DFT results

Calculations on La6As2SbBi3 (C2/m) with TM (remark: doubtful: it includes the strain energy of another functional's geometry) yield a formation energy of -1.27 eV per atom.
Calculations on AgLi2F3 (P-3m1) with AM05 yield a volume of 10.3 Å³ per atom.
With r2SCAN+D3(BJ), we obtain for VSeS (R-3m) (at the lattice parameters of TaSeS) a net magnetic moment of 0.35 μB per atom.
With r2SCAN, we obtain for Al4Nb2Dy (I4/mmm) a net magnetic moment of 0.70 μB per atom.
Calculations on CuRuW2Nb4 (R-3m) with HSE06 yield a volume of 16.1 Å³ per atom.
Calculations on silicon telluride (Si2Te3) (P-31m) with rev-vdW-DF2 yield an elastic constant C33 of 35.41 GPa, an elastic constant C44 of 8.20 GPa and a Poisson's ratio (Hill average) of 0.309.
Calculations on ZrFeGa5 (P4/mmm) with PBEsol yield a reflectance at 589 nm of 48.58 %, a refractive index at 589 nm of 4.053, an extinction coefficient at 589 nm of 2.449, a refractive index at 193 nm of 1.286 and an extinction coefficient at 193 nm of 2.903.
Calculations on CrLi3H6 (C2/m) with GAM yield a largest spin moment on one atom of 3.105 μB.